(100) tetragonal As5BGa2In2 surface [I-4m2, #119], film thickness 7.9 Å by TASK => theoretical bandgap 0.68 eV
MgLaSn [Fmmm] by DFT (r2SCAN) => volume per atom 29.0 A^3/atom
tetragonal LuO8ScV2 [I-4, #82] by hybrid DFT (HSE06) => volume per atom 10.9 A^3/atom
B2IrNi3, (100) surface slab, thickness ≈ 11 Å, indexed as {111} in the underlying cubic cell, Pd substituted for the outermost Ir by DFT-PBEsol => electronic density of states near the Fermi level (within about 0.2 eV) 0.417 states/eV per atom
(110) tetragonal ordered Sr1.5Ca0.5Zn surface [P4mm, #99], film thickness 10.9 Å by hybrid DFT (HSE06) => electron work function 2.76 eV
cubic Cu3MoSe4 [P-43m, #215], S_Se, 1 out of 16 by DFT (r2SCAN) => substitutional energy -0.25 eV
Co2Pt [C2/m], (100) surface, 11.6 Å film by PET-OMat-S (machine-learned potential) => surface energy 2.18 J m⁻²
CaIr2Si [I41/amd], neutral Si vacancy, 32-atom cell by GAM => electronic density of states near the Fermi level (within about 0.4 eV) 0.575 states/eV per atom
CoPt2Cu [R-3m] by EAM (force field) => bulk modulus 211 GPa
GaHf2Ni4Zn, (10-10) surface slab, approximately 10 Å thick, with Pt on the outermost Ni sites by DFT-PBEsol => electron work function 4.29 eV
monoclinic Mo5Ta3Ti [Cm, #8] by PET-OMat-S (machine-learned potential) => isotropic aggregate VS 2.340 km/s, Debye temperature from elastic constants 307.7 K
hexagonal Ir3Ru7 [P-6m2, #187], Fe_Ru (site 4 of 4), Fe doping level: 14.3% by PBEsol+SOC => electronic density of states near the Fermi level (within about 0.4 eV) 0.974 states/eV per atom, net spin magnetic moment per cell 2.096 μ_B, largest on-site spin moment 2.306 μ_B, maximum on-site orbital magnetic moment (absolute value) 0.107 μ_B
monoclinic Hf2In2O7 [C2/m, #12] by DFT (r2SCAN) => cell length a 6.760 angstrom, lattice parameter b 9.055 angstrom, lattice parameter c 5.475 angstrom, density 7.027 g/cm³, average nearest-neighbor distance ⟨dNN⟩ 1.985 angstrom, conventional unit-cell parameter β 99.84 deg
tetragonal zirconium germanate [I41/a, #88], Sn_Ge, 1 out of 4 by hybrid DFT (HSE06) => substitutional energy 0.86 eV
hexagonal ordered TaAs0.4P0.6 [P-6m2, #187] by HSE12s => electronic density of states near the Fermi level (within about 0.4 eV) 0.121 states/eV per atom
Ga2Al2P3Sb [Amm2], neutral P vacancy (site 2 of 2), 32-atom cell, from the pure elements by DFT-PBEsol (remark: doubtful) => defect formation energy 3.60 eV